We ran r2SCAN on PrNiGe2 in Cmcm and found that its ħΩ_p is 4.5 eV, its root mean square electron velocity on the Fermi surface is 0.59 ×10⁶ m/s, its Fermi-level density of states g(EF) summed over spin is 0.42 per eV per atom, its electron–phonon coupling constant λ is 0.40, its electron–phonon transport coupling constant λtr is 0.41 and its energy below which phonons contribute 50% of the transport coupling constant λtr is 15 meV.

We ran r2SCAN on Y2Cu2O2TeSe in P4mm (remark: signs depend on the cell's orientation) and found that its frequency-doubling coefficient d33 is -3.78 pm/V and its frequency-doubling coefficient d31 is 1.15 pm/V.

When the Hf 4f7/2 level in hafnium triselenide in P21/m is calculated with HSE06, the binding energy relative to the valence band maximum is 15.13 eV.

We ran r2SCAN+U on CuNiO2 in C2/m (at 300 K) and found that its lattice component of thermal conductivity (κl) is 29 W m-1 K-1, its kL (no isotope scattering) is 29 W m-1 K-1, its phonon thermal conductivity for a grain size of 100 nm is 15 W m-1 K-1, its lattice component of thermal diffusivity is 8.2 mm²/s, its heat capacity at constant volume (Cv) is 3.47 MJ/(m³ K) and its heat-capacity-weighted relative anharmonic linewidth (% of phonon frequency) is 1.4.

We ran r2SCAN on LuNi2Al3 in P6/mmm and found that its resistivity temperature coefficient α at 300 K is 0.38 % per K, its electrical resistivity at 77 K is 1.9 μΩ-cm, its lowest 8 nm nanowire resistivity among the three axes at 300 K is 18 μΩ-cm, its current-weighted electron mean free path at 300 K is 13 nm, its Drude momentum relaxation time at 300 K is 19 fs and its electronic thermal conductivity κe at 300 K estimated using the Wiedemann-Franz law is 51 W m-1 K-1.

When rutile TiO2 in P42/mnm is calculated with r2SCAN, the percent change in lattice parameter a per 1% change in volume is 0.41 and the % change in c per 1% change in cell volume is 0.18.

When SrGeOSe2 in P212121 (calculated at 300 K) is calculated with r2SCAN, the 50% thermal conductivity accumulation frequency is 32 cm⁻¹ and the 90% thermal conductivity accumulation frequency is 214 cm⁻¹.

We ran r2SCAN + SOC on free holes in aluminate sodalite Ca4Al6O12Te (remark: The holes are so heavy that they may hop rather than move in bands, which the calculation assumes) and found that its S at carrier concentration 1e+18 cm⁻³ and T = 900 K is 791 uV/K, its S at carrier concentration 1e+19 cm⁻³ and T = 900 K is 592 uV/K, its S at carrier concentration 1e+20 cm⁻³ and T = 900 K is 393 uV/K and its S at carrier concentration 1e+21 cm⁻³ and T = 900 K is 187 uV/K.

We ran r2SCAN + SOC on Mg2TiTa2N6 in C2/m (remark: The undoped crystal's own electrons and holes change the coefficient by 10 μV/K or more up to 10¹⁸ per cm³ at 900 K, and the second set's often at heavier doping and lower temperature too. Those values hang on the gap, and on giving electrons and holes the same relaxation time. r2SCAN usually makes a gap too narrow. HSE06 gives these bands a gap of 1.65 eV) and found that its undoped electrical conductivity over relaxation time along the best-conducting direction at 600 K is 0.00034 ×10¹⁸ per Ω m s, its undoped electrical conductivity over relaxation time along the best-conducting direction at 900 K is 0.021 ×10¹⁸ per Ω m s, its undoped σ/τ along the second-best conducting axis at 600 K is 0.00028 ×10¹⁸ per Ω m s, its undoped σ/τ along the second-best conducting axis at 900 K is 0.018 ×10¹⁸ per Ω m s, its σ3/τ (undoped, 600 K) is 0.00011 ×10¹⁸ per Ω m s and its σ3/τ (undoped, 900 K) is 0.0088 ×10¹⁸ per Ω m s.

When Sc2AlMoO6 in R3 (at 600 K) is calculated with r2SCAN+U, the median mean free path of heat-carrying phonons is 24 nm, the median velocity of the phonons responsible for heat conduction is 4.2 km/s and the thermal-conductivity-weighted median phonon lifetime is 5.1 ps.

When free holes in K2LiBO3 in C2 is calculated with r2SCAN + SOC (remark: The holes are so heavy that they may hop rather than move in bands, which the calculation assumes), the maximum PF/τ at 300 K is 9.5 ×10¹⁰ W/(m K² s), the maximum PF/τ at 600 K is 8.4 ×10¹⁰ W/(m K² s) and the maximum PF/τ at 900 K is 7.6 ×10¹⁰ W/(m K² s).

When Ti2CdC MAX phase is calculated with r2SCAN, the phonon energy at 50% accumulation of the 77 K electrical resistivity is 12 meV.